{"formula": "TaMoO5", "sg": "C2/c, No. 15", "xc": "r2SCAN+U", "bulk-to-shear modulus ratio": 2.24, "longitudinal wave velocity [km s⁻¹]": 6.86, "shear-wave speed cs [km s⁻¹]": 3.63, "average sound speed v_avg [km s⁻¹]": 4.06, "Debye temperature (ΘD) [K]": 526, "amorphous limit of the lattice thermal conductivity [W/m·K]": 1.5}
{"formula": "LaHfNi4Al2", "sg": "P-6m2, No. 187", "xc": "r²SCAN", "Hf quadrupolar coupling magnitude [MHz]": 1000, "Hf NQR frequency ν_NQR (highest line) [MHz]": 214, "main component Vzz of the EFG tensor at Al [×10²¹ V/m²]": 4.01, "asymmetry parameter of the electric field gradient at Al": 0.00, "Al quadrupolar coupling magnitude [MHz]": 14.2, "Al NQR frequency ν_NQR (highest line) [MHz]": 4.27}
{"formula": "UAsP", "sg": "P4/nmm", "xc": "r²SCAN", "worst-axis ρ0λ [×10⁻¹⁶ Ω m²]": 343}
{"formula": "CaB12H12", "sg": "C2/c", "xc": "r²SCAN", "energy above the convex hull [meV atom⁻¹]": 0.0, "cohesive energy [eV/atom]": 4.54, "crystal density [g/cm³]": 1.31}
{"formula": "Mn2Cu5Au5", "sg": "C2/m, No. 12", "xc": "r²SCAN", "mean net atomic charge of Mn from Bader analysis [e]": 0.97, "mean net atomic charge of Cu from Bader analysis [e]": 0.19, "mean net atomic charge of Au from Bader analysis [e]": -0.58}
{"formula": "YZrRu4", "sg": "F-43m, No. 216", "xc": "r²SCAN", "bare intraband plasma frequency ħω_p [eV]": 2.88, "lowest plasmon energy ħω_pl [eV]": 10.38, "−Re(ε)/Im(ε) at a wavelength of 633 nm": 0.33, "solar-weighted absorptance of an optically thick sample [%]": 30, "T_vis of a 10 nm film [%]": 8, "average imaginary part of the interband relative permittivity (800–2500 nm)": 67}
{"formula": "Zn2GeF6", "sg": "P-31m, No. 162", "xc": "r²SCAN", "mean Zn Bader volume [Å^3]": 8.6, "mean Ge Bader volume [Å^3]": 14.4, "mean F Bader volume [Å^3]": 13.9}
{"formula": "MgGaAlS4", "sg": "I-4", "xc": "r²SCAN", "VB1–VB2 splitting [eV]": 0.01}
{"formula": "Ba3BiZr2O9", "sg": "P-3m1, No. 164", "xc": "HSE06", "largest unsigned sphere-projected magnetic moment among bismuth sites [μ_B]": 0.15, "largest unsigned sphere-projected magnetic moment among oxygen sites [μ_B]": 0.12}
{"formula": "MgSn(SO4)3", "sg": "R3c, No. 161", "xc": "r²SCAN", "O 2p orbital occupancy per atom": 4.9, "normalized first moment of the occupied O 2p projected density of states about the VBM [eV]": -3.04}
{"formula": "NpHIBr", "sg": "R3m", "xc": "r2SCAN+rVV10", "normalized first moment of the occupied I 5p projected density of states about the VBM [eV]": -2.60, "Br 4p orbital occupancy per atom": 5.2, "normalized first moment of the occupied Br 4p projected density of states about the VBM [eV]": -3.78}
{"formula": "Sc2TaCo9", "sg": "R-3m, No. 166", "xc": "r²SCAN", "Sc 3d partial density of states at the Fermi level per eV per Sc atom": 0.44, "Ta 5d partial density of states at the Fermi level per eV per Ta atom": 1.11, "Co 3d partial density of states at the Fermi level per eV per Co atom": 1.12}
{"formula": "Mg2NiCl6", "sg": "C2/m", "xc": "r2SCAN+U+rVV10", "energy above the convex hull [meV atom⁻¹]": 6, "crystal density [g/cm³]": 2.76}
{"formula": "MgPt5Ag2", "sg": "I4/mmm, No. 139", "xc": "r²SCAN", "electronic density of states at the Fermi level N(EF) [per eV per atom]": 0.84}
{"formula": "Sr2ScBi2", "sg": "Ibam, No. 72", "xc": "r2SCAN+rVV10", "net spin moment [μ_B/atom]": 0.00}
{"formula": "Ba2CaAu2", "sg": "P4/mbm, No. 127", "xc": "r²SCAN", "Ba 5d partial density of states at the Fermi level per eV per Ba atom": 0.86, "Ca 3d partial density of states at the Fermi level per eV per Ca atom": 0.56, "Au 5d partial density of states at the Fermi level per eV per Au atom": 0.037}
{"formula": "V3Al7", "sg": "C2/m, No. 12", "xc": "r²SCAN", "ħω_p [eV]": 2.37, "root-mean-square Fermi velocity [×10⁵ m/s]": 2.63, "resistivity–mean free path product (ρλ) [×10⁻¹⁶ Ω m²]": 25.0, "lowest plasma frequency ωp [eV]": 2.12, "max. plasma freq. [eV]": 2.60, "ρ0λ along the best axis [×10⁻¹⁶ Ω m²]": 19.7}
{"formula": "CuC2N8·H2O", "sg": "C2/c, No. 15", "xc": "HSE06", "theoretical minimum direct band gap [eV]": 4.40}
{"formula": "FeCuGe4", "sg": "I4/mcm, No. 140", "xc": "r²SCAN", "net spin moment [μ_B/atom]": 0.00}
{"formula": "CaPbGeBr6", "sg": "P-31c, No. 163", "xc": "r2SCAN+rVV10", "main component Vzz of the EFG tensor at Ca [×10²¹ V/m²]": 0.33, "asymmetry parameter of the electric field gradient at Ca": 0.00, "Ca quadrupolar coupling magnitude [MHz]": 0.325, "Ca NQR frequency ν_NQR (highest line) [MHz]": 0.070, "main component Vzz of the EFG tensor at Pb [×10²¹ V/m²]": 1.75, "asymmetry parameter of the electric field gradient at Pb": 0.00}
{"formula": "Y2Ga3Al2", "sg": "Cmcm", "xc": "r²SCAN", "mean Y Bader volume [Å^3]": 16.9, "mean Ga Bader volume [Å^3]": 26.0, "mean Al Bader volume [Å^3]": 14.2}
{"formula": "C15 CaIr2", "sg": "Fd-3m", "xc": "r²SCAN", "ħω_p [eV]": 3.77, "root-mean-square Fermi velocity [×10⁵ m/s]": 4.10, "resistivity–mean free path product (ρλ) [×10⁻¹⁶ Ω m²]": 16.0, "current spin polarization [%]": 33}
{"formula": "Ta2Ni3Se8", "sg": "Pbam, No. 55", "xc": "r²SCAN", "E_f [eV/atom]": -0.69}
{"formula": "W2FeB2", "sg": "Immm, No. 71", "xc": "r²SCAN", "electronic density of states at the Fermi level N(EF) [per eV per atom]": 0.41}
{"formula": "Mg30AlVO32", "sg": "P4/mmm", "xc": "r2SCAN+U", "mean Mg Bader volume [Å^3]": 4.5, "mean Al Bader volume [Å^3]": 3.4, "mean V Bader volume [Å^3]": 9.6, "mean O Bader volume [Å^3]": 14.2}
{"formula": "C16H12CuN8", "sg": "C2/c", "xc": "r2SCAN+rVV10", "opposite-spin valence band edge below the VBM [eV]": 0.13, "onset of opposite-spin states above the bottom of the conduction band [eV]": 1.69}
{"formula": "Ba7BiSe5", "sg": "Cmcm, No. 63", "xc": "r2SCAN+rVV10", "Se 4p orbital occupancy per atom": 5.5, "occupied Se 4p band center relative to the Fermi level [eV]": -3.33}
{"formula": "LaZrSbO6", "sg": "P312", "xc": "r2SCAN shifted to the HSE06 gap", "RI (long-wavelength limit)": 1.91, "ion-clamped dielectric constant": 3.67, "real refractive index (589 nm)": 1.95, "birefringence in the long-wavelength limit": 0.069, "Δn at 589 nm": 0.074, "Abbe number": 42}
{"formula": "K6NiBr8", "sg": "Fm-3m, No. 225", "xc": "r2SCAN+U+rVV10", "DOS effective mass md* of the conduction band [mₑ]": 4.8, "conduction band effective density of states Nc at 300 K [cm^-3]": 2.7e+20, "E(next same-spin CB) − E(lowest CB) [eV]": 0.00, "energy of the opposite-spin conduction band minimum above the CBM [eV]": 1.27, "hole effective mass mh* [mₑ]": 11, "valence band DOS mass [mₑ]": 8.8}
{"formula": "C6H3F3", "sg": "C2/c", "xc": "r2SCAN+rVV10", "electron effective mass along b [mₑ]": 4.7, "effective mass mn* for electrons 6° away from the a axis [mₑ]": 5.0, "electron effective mass at 6° from the normal to the ab plane [mₑ]": 9.4}
{"formula": "BaZn(SeO3)2", "sg": "P2_1/c, No. 14", "xc": "r2SCAN + SOC", "energy separation of the spin-split valence bands [meV]": 0.00, "α (VB spin splitting) [eV Å]": 0.00, "conduction band spin-splitting energy [meV]": 0.00, "CB spin-splitting coefficient α [eV Å]": 0.00}
{"formula": "KGdCu2F8", "sg": "I422, No. 97", "xc": "r2SCAN+U", "main component Vzz of the EFG tensor at F [×10²¹ V/m²]": 8.99, "asymmetry parameter of the electric field gradient at F": 0.28}